{"formula": "interface between gold(111) and zinc oxide (11−20)", "xc": "r²SCAN+rVV10", "interface spacing [angstrom]": 2.34}